Computed values

We ran HSE06 on Cu on Si's site in diamond cubic Si (space group Fd-3m) (charge +1, spin 1, about C3v symmetry, nucleus: Si with 4 Si at 2.35 to 2.36 Å, 3.85 Å from the atom with the most spin, mean of 6 alike) (remark: the ground state is unsure) and found that its net spin on the atom (in its Voronoi cell) is 0.036 electrons, its net s spin on the atom (in its PAW sphere) is 0.001 electrons, its net p spin on the atom (in its PAW sphere) is 0.012 electrons and its net d spin on the atom (in its PAW sphere) is 0.003 electrons.
We ran PBEsol on HSE06 geometries on the O-vacancy pair (O_{C}–Va_{Si}) in 3C-SiC (3C polytype, charge +1, spin 3/2, about C3v symmetry, nucleus: Si with 4 C at 1.88 to 1.89 Å, 4.6 Å from the atom with the most spin, mean of 3 alike) (remark: a state with opposed spins is lower; not HSE06's ground state) and found that its net spin on the atom (in its Voronoi cell) is 0.008 electrons.